DFT results

gaseous InH2(AsH3), name: (arsine)dihydridoindium / ωB97M-V//ωB97X-D3(BJ) / positive-ion energy change on relaxing from the neutral's geometry: -0.91 eV / E(anion//anion) − E(anion//neutral): -0.54 eV
gaseous [LiH]2, name: lithium hydride dimer / ωB97M-V//ωB97X-D3(BJ) / positive-ion energy change on relaxing from the neutral's geometry: -1.18 eV
gaseous WBr4, name: tungsten tetrabromide / ωB97M-V//ωB97X-D3(BJ) / positive-ion energy change on relaxing from the neutral's geometry: -0.19 eV / E(anion//anion) − E(anion//neutral): -0.66 eV
gaseous Ru(CO)3(NMe3), name: tricarbonyl(trimethylamine)ruthenium / ωB97M-V//ωB97X-D3(BJ) / positive-ion energy change on relaxing from the neutral's geometry: -1.02 eV / E(anion//anion) − E(anion//neutral): -0.21 eV
gaseous nPrCOOH, name: butyric acid / ωB97M-V//ωB97X-D3(BJ) / energy change on relaxation and rearrangement of the cation after vertical ionization: -1.17 eV
gaseous MoOClBr, name: bromochlorooxomolybdenum / ωB97M-V//ωB97X-D3(BJ) / positive-ion energy change on relaxing from the neutral's geometry: -0.31 eV / E(anion//anion) − E(anion//neutral): -0.11 eV
gaseous GaMeEt, name: ethyl(methyl)gallium / ωB97M-V//ωB97X-D3(BJ) / positive-ion energy change on relaxing from the neutral's geometry: -1.11 eV / E(anion//anion) − E(anion//neutral): -0.35 eV
gaseous GaMe2(nBu), name: butyldimethylgallium / ωB97M-V//ωB97X-D3(BJ) / positive-ion energy change on relaxing from the neutral's geometry: -0.94 eV
gaseous HfCl2Br2, name: dibromodichlorohafnium / ωB97M-V//ωB97X-D3(BJ) / positive-ion energy change on relaxing from the neutral's geometry: -0.59 eV / E(anion//anion) − E(anion//neutral): -0.55 eV
gaseous RuMe3, name: trimethylruthenium / ωB97M-V//ωB97X-D3(BJ) / positive-ion energy change on relaxing from the neutral's geometry: -0.12 eV / E(anion//anion) − E(anion//neutral): -0.04 eV
gaseous Mo(CO)3(PH3), name: tricarbonyl(phosphine)molybdenum / ωB97M-V//ωB97X-D3(BJ) / positive-ion energy change on relaxing from the neutral's geometry: -0.38 eV / E(anion//anion) − E(anion//neutral): -0.09 eV
gaseous SiH2(SMe2), name: (dimethyl sulfide)dihydridosilicon / ωB97M-V//ωB97X-D3(BJ) / positive-ion energy change on relaxing from the neutral's geometry: -0.61 eV
gaseous Si(tBu)F2, name: (tert-butyl)difluorosilicon / ωB97M-V//ωB97X-D3(BJ) / positive-ion energy change on relaxing from the neutral's geometry: -1.05 eV / E(anion//anion) − E(anion//neutral): -0.66 eV
gaseous GeMe3(acac), name: (acetylacetonato)trimethylgermane / ωB97M-V//ωB97X-D3(BJ) / change in cation energy upon optimization from the neutral structure to loosely bound fragments: -0.87 eV
gaseous AlMe2(NEtMe), name: (ethylmethylamido)dimethylaluminium / ωB97M-V//ωB97X-D3(BJ) / positive-ion energy change on relaxing from the neutral's geometry: -0.42 eV
gaseous GaMe2(NMe2), name: (dimethylamido)dimethylgallium / ωB97M-V//ωB97X-D3(BJ) / positive-ion energy change on relaxing from the neutral's geometry: -0.44 eV
gaseous SiF(OMe)2, name: fluorodimethoxosilicon / ωB97M-V//ωB97X-D3(BJ) / positive-ion energy change on relaxing from the neutral's geometry: -1.59 eV / E(anion//anion) − E(anion//neutral): -0.88 eV
gaseous Fe(OH)(Me-amd), name: (N,N'-dimethylacetamidinato)(hydroxo)iron / ωB97M-V//ωB97X-D3(BJ) / positive-ion energy change on relaxing from the neutral's geometry: -0.16 eV
gaseous CClBrI2, name: bromochlorodiiodomethane / ωB97M-V//ωB97X-D3(BJ) / energy change on relaxation and rearrangement of the cation after vertical ionization: -0.32 eV / E(anion//anion) − E(anion//neutral): -0.74 eV
gaseous ZrClBr2, name: dibromochlorozirconium / ωB97M-V//ωB97X-D3(BJ) / positive-ion energy change on relaxing from the neutral's geometry: -0.20 eV
gaseous ScCl2, name: scandium dichloride / ωB97M-V//ωB97X-D3(BJ) / positive-ion energy change on relaxing from the neutral's geometry: -0.61 eV
gaseous PFBr2, name: dibromofluorophosphine / ωB97M-V//ωB97X-D3(BJ) / positive-ion energy change on relaxing from the neutral's geometry: -0.53 eV
gaseous RuH2F, name: fluorodihydridoruthenium / ωB97M-V//ωB97X-D3(BJ) (remark: a species has a lower, rearranged form) / energy change on relaxation and rearrangement of the cation after vertical ionization: -1.03 eV / E(anion//anion) − E(anion//neutral): -0.65 eV
gaseous APTES, name: (3-aminopropyl)triethoxysilane / ωB97M-V//ωB97X-D3(BJ) / positive-ion energy change on relaxing from the neutral's geometry: -0.96 eV